Crystal & System & Method & Remark & Result \\
\hline
bare Ge(111), with adatoms and rest atoms (2×2) & etch step XeF2(g) → 2 F (each on 1 Ge) + Xe (near the surface, with no covalent bond to it) (XeF2 breaking its Xe-F bond), 1.66 nm² cell & HSE06-D3(BJ)//r²SCAN+rVV10 & its k-points omit Γ, so the gap may be too wide & theoretical E$_{gap}$ (thin slab, incl. surface states, before reaction) 0.86 eV; position of the slab's highest filled level prior to reaction, with the vacuum level set to zero -4.88 eV; E$_{LUMO}$ − E$_{vac}$ of the slab before reaction -4.01 eV; theoretical post-reaction thin-slab bandgap (products adsorbed, surface states included) 0.68 eV \\
dicobalt hexacarbonyl tert-butylacetylene adsorbed on fluorinated rutile TiO2(110), with 5.2 terminal F and 5.2 bridging F per nm² & coverage 0.65 per nm², intact & r²SCAN+rVV10 & the gap nearly closes, so it's sensitive to the cell and method; the surface is metastable, as it has a lower form & adsorption-induced deformation energy of the surface 0.18 eV; adsorbate distortion energy 0.17 eV; interaction energy (E$_{int}$) of the distorted fragments, adsorbate and surface -1.34 eV; dispersion component of the adsorption energy from the nonlocal correlation functional -0.65 eV \\
CH$_{3}$CH(CH$_{3}$)NCHCH(ads) on Ni$_{2}$Al$_{3}$(10$\bar{1}$1) with Al termination & - & rev-vdW-DF2 & - & sum of net atomic Bader charges over the adsorbate -1.61 e; adsorption-induced work function change at a coverage of one adsorbate per 1.21 nm² -0.42 eV; highest adsorbate normal-mode frequency (harmonic approximation) 3012 cm^-1 \\
SiH$_{3}$N(CH$_{3}$)$_{2}$* → N(CH$_{3}$)$_{2}$* + SiH$_{3}$* on Mo(111) & - & RPBE//rev-vdW-DF2 & not checked against measurements & ΔE$_{rxn}$ (species adsorbed separately) -1.24 eV \\
HCl adsorbed on Ru/Si-terminated CsCl-type RuSi(110) precovered with 6.2 P per nm² & 0.97 nm² cell & rev-vdW-DF2 & this method missed its lab check on clean surfaces; it binds differently on the clean surface & E$_{ads}$ − E$_{ads}$(clean surface), positive if weaker -0.02 eV \\
La-doped polar orthorhombic ZrO$_{2}$ (Pca2₁) with La on 6.25% of cation sites and charge-compensating vacancies on 1.56% of O sites & (111) film at +2% biaxial strain, one quasi-random Zr30La2O63 cell, uniform polarization reversal through the tetragonal structure & r²SCAN+rVV10 & this method missed its lab check; the tetragonal structure is distorted; real films switch at far lower fields & intrinsic coercive field for forward switching, from the steepest slope of the energy path 14.3 MV/cm; intrinsic coercive field for backward switching, from the steepest slope of the energy path 4.4 MV/cm \\
gallium zinc oxide (amorphous, 5 Ga per 1 Zn) & Ga atom (neighbours O at 1.83, 1.85 and 1.87 Å; H at 1.55 Å; nearest metal Ga at 3.08 Å; 1.55 Å from the defect) at an O vacancy holding one H (charge -1; as H on metal; the missing O was bonded to 3 Ga and 1 Zn; nearest metals Ga at 1.6 Å, Ga at 1.7 Å, Ga at 2.3 Å, Zn at 2.6 Å and Ga at 3.4 Å) & r²SCAN & such values missed their lab check; a learned potential made the glass; metals trap two of the electrons & quadrupole interaction constant C_Q of the ⁷¹Ga nucleus -22.3 MHz; quadrupole asymmetry parameter η 0.41 \\
cubic AsGa & Be dopant on a Ga site neighboring a N dopant on an As site (BeGa–NAs), charge -1, C3v symmetry, local vibrational mode: the 3rd highest of 4 & r²SCAN & - & harmonic frequency 377 cm^-1; harmonic frequency calculated in the 64-atom host supercell with one k-point 385 cm^-1; harmonic vibrational frequency with the defect's ¹⁴N replaced by ¹⁵N 372 cm^-1 \\